Within DFT (r2SCAN), monoclinic LiTa5Os4 (001) [C2/m, #12] is found to have a work function of 3.98 eV. Within DFT (r2SCAN), rhombohedral Hf4Pb2C3 [R-3m, #166] is found to have a net moment of 0.00 μB/atom. Within DFT (r2SCAN), the (01-14) surface of Li4CaSi2S2 [P-3m1] is found to have a surface energy of 0.72 J/m2. Within DFT (r2SCAN), the (001) surface of Y2PdGe6 [C2/m] is found to have a surface energy of 1.17 J/m2. A P dopant on a S site in rhombohedral Cu4TiS4 [R3m, #160] was studied in r²SCAN, against HSE06's band edges, where its defect's deepest level, from the nearer band edge equals 0.55 eV. monoclinic Zn2(NH2)F3 [P21/m, #11] was studied in hybrid DFT (HSE06), where its theoretical band gap equals 4.82 eV. cubic CsCuTeS3 (110) [P213, #198] was studied in r²SCAN+rVV10, where its surface energy equals 0.26 J/m2. orthorhombic La2Cu2Ti3O10 [Cmce, #64] was studied in hybrid DFT (HSE06), where its volume equals 12.4 Å³/atom. The (001) surface of PbZn4SnO4 [P1] was studied in DFT (r2SCAN) (remark: on the ZnO side of (001), with the saddle 0.39 eV below the gas), where its barrier to splitting gaseous H2O in r2SCAN equals 0.00 eV. cubic Pb3Ir3O11 [Pn-3, #201] was studied in DFT (r2SCAN), where its largest atomic moment equals 0.40 μB, its magnetisation equals 0.00 T, its size of the spin polarisation at Fermi level equals 0.00 % and its lead of parallel spins over the best other order equals -12 meV per magnetic atom. Within r²SCAN+U, RhVO4 [P21] is found to have a shear modulus of 89 GPa and a Young's modulus of 234 GPa. Within DFT (r2SCAN), Mg9HgAl4Se16 [P-3m1] is found to have an energy of formation of -1.21 eV/atom. Within DFT (r2SCAN), tetragonal Ca5In2Pb13 [P4/m, #83] is found to have a bulk modulus of 42 GPa. Within a fit to the RPA's screening (on r²SCAN's bands), orthorhombic SrCaSi [Pnma, #62] is found to have an inverse range of the screening of 1.15 Å⁻¹. CuTaWO6 [P-421m] was studied in r²SCAN+U, where its volume equals 11.7 Å³/atom. monoclinic ZnHPTeO6 (001) [P21, #4] was studied in r²SCAN+D4, where its surface energy equals 0.38 J/m2. Within DFT (r2SCAN), orthorhombic Ca2GaSi3 (010) [Imm2, #44] is found to have a surface energy of 0.81 J/m2. orthorhombic Ni2Ge [Pnma, #62] was studied in DFT (r2SCAN), where its shear modulus equals 48 GPa and its Young's modulus equals 133 GPa. Within HSE06+D3, orthorhombic CsLiZn2Al2Te6 [C2221, #20] is found to have a volume of 29.9 Å³/atom. The (0001) surface of CaZnHf2O6 [R-3] was studied in the study of adsorption in HSE06+D4 (starting from r²SCAN's structures), where its adsorption energy of F by HSE06+D4 equals 2.49 eV. TaWAu [P4/mmm] was studied in DFT (r2SCAN), where its volume equals 16.9 Å³/atom. tetragonal Ti2C [I41/amd, #141] was studied in DFT (r2SCAN), where its shear modulus equals 113 GPa and its Young's modulus equals 278 GPa. Within DFT (r2SCAN), the (041) surface of HfTi2Al [Cmcm] is found to have a surface energy of 1.97 J/m2. Within RPBE, cubic YRu2Zn20 (111) [Fd-3m, #227] is found to have an adsorption energy of H by RPBE of -0.32 eV, an adsorption energy of S by RPBE of -1.75 eV and an adsorption energy of H less that of S by RPBE of 1.43 eV. monoclinic MnAg3Au2 (001) [C2/m, #12] was studied in DFT (r2SCAN), where its surface energy equals 1.09 J/m2. Within HSEsol, orthorhombic Rb4HfO2(O2)2 [P21212, #18] is found to have an energy of formation of -1.74 eV/atom. Within DFT (r2SCAN), tetragonal Sc5Zr2Ta3Os10 [I4/mmm, #139] is found to have a net moment of 0.00 μB/atom. Within hybrid DFT (HSE06), triclinic RaGe2O5 [P-1, #2] is found to have a volume of 14.2 Å³/atom. Within DFT (r2SCAN), tetragonal ScNi3 [P41212, #92] is found to have a density of 7.18 g/cm³, an energy above competing phases of 20 meV/atom, a cohesive energy of 4.88 eV/atom and a states at Fermi level of 0.80 per eV per atom. hexagonal Hf2GeN (10-10) [P63/mmc, #194] was studied in DFT (r2SCAN), where its work function equals 3.34 eV. Within DFT (r2SCAN), Ba2BiVO6 [Cmc21] is found to have a bulk modulus of 43 GPa. tetragonal Na3Pd13Si2 [P4/mmm, #123] was studied in DFT (r2SCAN), where its energy of formation equals -0.26 eV/atom.